HgCd(CO3)2 (P2) by DFT (r2SCAN) => enthalpy of formation -1.24 eV per atom
Pd2AgH2 (P3m1) by DFT (r2SCAN) => volume per atom 11.0 Å³ per atom